Simulation summary

1. monoclinic C12H9GdN2O8 (Cc): r2SCAN+rVV10 shifted to the HSE06 gap direct absorption edge (α = 1 μm⁻¹) 3.14 eV, theoretical E_onset − Eg 0.00 eV, direct absorption edge (α = 10 μm⁻¹) 3.17 eV, α_dir(589 nm) 0.00 per μm, theoretical maximum power conversion efficiency of a 0.5 μm thick solar cell from direct absorption 3.2 %
2. monoclinic BaO8PdS2 (C2/m): r2SCAN shifted to the HSE06 gap direct absorption edge (α = 1 μm⁻¹) 4.08 eV, theoretical E_onset − Eg 0.76 eV, direct absorption edge (α = 10 μm⁻¹) 4.90 eV, α_dir(589 nm) 0.00 per μm, theoretical maximum power conversion efficiency of a 0.5 μm thick solar cell from direct absorption 0.3 %
3. In3SiF7 (Cm): r2SCAN+rVV10 shifted to the HSE06 gap direct absorption edge (α = 1 μm⁻¹) 3.20 eV, theoretical E_onset − Eg 0.61 eV, direct absorption edge (α = 10 μm⁻¹) 3.34 eV, α_dir(589 nm) 0.00 per μm, theoretical maximum power conversion efficiency of a 0.5 μm thick solar cell from direct absorption 2.2 %
4. tetragonal ClCsLi2Te (I4mm): r2SCAN+rVV10 shifted to the HSE06 gap direct absorption edge (α = 1 μm⁻¹) 3.67 eV, theoretical E_onset − Eg 0.20 eV, direct absorption edge (α = 10 μm⁻¹) 4.31 eV, α_dir(589 nm) 0.00 per μm, theoretical maximum power conversion efficiency of a 0.5 μm thick solar cell from direct absorption 0.7 %
5. C16H8In2O10 (I4122): r2SCAN+rVV10 shifted to the HSE06 gap direct absorption edge (α = 1 μm⁻¹) 4.42 eV, theoretical E_onset − Eg 0.01 eV, direct absorption edge (α = 10 μm⁻¹) 4.53 eV, α_dir(589 nm) 0.00 per μm, theoretical maximum power conversion efficiency of a 0.5 μm thick solar cell from direct absorption 0.0 %
6. weberite-type La3O7Ta: r2SCAN shifted to the HSE06 gap direct absorption edge (α = 1 μm⁻¹) 5.30 eV, theoretical E_onset − Eg 0.27 eV, direct absorption edge (α = 10 μm⁻¹) 5.46 eV, α_dir(589 nm) 0.00 per μm, theoretical maximum power conversion efficiency of a 0.5 μm thick solar cell from direct absorption 0.0 %
7. trigonal F6NaPbV (P-31c): r2SCAN+U shifted to the HSE06 gap direct absorption edge (α = 1 μm⁻¹) 5.29 eV, theoretical E_onset − Eg 1.74 eV, direct absorption edge (α = 10 μm⁻¹) 7.32 eV, α_dir(589 nm) 0.00 per μm, theoretical maximum power conversion efficiency of a 0.5 μm thick solar cell from direct absorption 0.3 %
8. monoclinic BrCl2DyNSm (C2/m): r2SCAN+rVV10 shifted to the HSE06 gap (remark: 4f levels left out) direct absorption edge (α = 1 μm⁻¹) 3.86 eV, theoretical E_onset − Eg 0.78 eV, direct absorption edge (α = 10 μm⁻¹) 4.45 eV, α_dir(589 nm) 0.00 per μm, theoretical maximum power conversion efficiency of a 0.5 μm thick solar cell from direct absorption 0.1 %
9. tetragonal ClO3Ra2Sc (P4/nmm): r2SCAN shifted to the HSE06 gap direct absorption edge (α = 1 μm⁻¹) 5.67 eV, theoretical E_onset − Eg 0.66 eV, direct absorption edge (α = 10 μm⁻¹) 5.99 eV, α_dir(589 nm) 0.00 per μm, theoretical maximum power conversion efficiency of a 0.5 μm thick solar cell from direct absorption 0.0 %
10. triclinic C4H3Br3N2 (P-1): r2SCAN+rVV10 shifted to the HSE06 gap direct absorption edge (α = 1 μm⁻¹) 4.71 eV, theoretical E_onset − Eg 0.29 eV, direct absorption edge (α = 10 μm⁻¹) 5.40 eV, α_dir(589 nm) 0.00 per μm, theoretical maximum power conversion efficiency of a 0.5 μm thick solar cell from direct absorption 0.0 %
11. monoclinic BiCl8Pb2Rb (P2/m): r2SCAN+rVV10 shifted to the HSE06 gap direct absorption edge (α = 1 μm⁻¹) 4.03 eV, theoretical E_onset − Eg 0.40 eV, direct absorption edge (α = 10 μm⁻¹) 4.20 eV, α_dir(589 nm) 0.00 per μm, theoretical maximum power conversion efficiency of a 0.5 μm thick solar cell from direct absorption 0.0 %
12. TlRhCl6 (C2): r2SCAN+rVV10 shifted to the HSE06 gap direct absorption edge (α = 1 μm⁻¹) 2.96 eV, theoretical E_onset − Eg 0.10 eV, direct absorption edge (α = 10 μm⁻¹) 3.21 eV, α_dir(589 nm) 0.00 per μm, theoretical maximum power conversion efficiency of a 0.5 μm thick solar cell from direct absorption 4.8 %